crystal  case  theory  remark  result
gas-phase reaction CH3CH(CH3)CH3 → CH3C(CH3)CH3 + H  -  r2SCAN+rVV10//PBE0-D3(BJ)  not checked against measurements  ΔH_rxn at 298 K 375.1 kJ mol⁻¹
gas-phase reaction As(OEt)3 + H2O → As(OH)(OEt)2 + EtOH  -  r2SCAN-D4//PBE0-D3(BJ)  not checked against measurements  heat of reaction at 298 K (ΔH, negative if exothermic) 1.6 kJ mol⁻¹
the gas-phase reaction Al(C2H5)Br2 → Al(CH2)Br2 + CH3  -  rev-vdW-DF2//PBE0-D3(BJ)  not checked against measurements  ΔH_rxn at 298 K 347.5 kJ mol⁻¹
gas-phase reaction HfI4 + B(OH)(OSiH3)2 → Hf(OB(OSiH3)2)I3 + HI  second reactant: a molecular model of boron's hydroxyl; surface modeled: silica  r2SCAN-D4//ωB97X-D3(BJ)  not checked against measurements; the new group bends back onto the metal, which a surface may not allow  heat of reaction ΔH at 298 K -10.3 kJ mol⁻¹
gas-phase reaction Pb(OiPr)2 → PbH(OiPr) + Me2CO  -  PBE0-D3(BJ)  not checked against measurements  heat of reaction at 298 K (ΔH, negative if exothermic) 112.2 kJ mol⁻¹; entropy change of the reaction at 298 K and 1 bar 180 J/(mol K)
gas-phase reaction Hf(NEtMe)(OMe)3 → Hf(NHMe)(OMe)3 + C2H4  -  CCSD(T)//PBE0-D3(BJ)  not checked against measurements  heat of reaction at 298 K (ΔH, negative if exothermic) 81.7 kJ mol⁻¹
gas-phase reaction Sc(OiPr)3 → ScH(OiPr)2 + Me2CO  -  PBE0-D3(BJ)  not checked against measurements  heat of reaction at 298 K (ΔH, negative if exothermic) 231.8 kJ mol⁻¹; entropy change of the reaction at 298 K and 1 bar 174 J/(mol K)
gas-phase reaction Sc(tBu)3 → ScH(tBu)2 + Me2C=CH2  -  r2SCAN-D4//PBE0-D3(BJ)  not checked against measurements  heat of reaction at 298 K (ΔH, negative if exothermic) 103.2 kJ mol⁻¹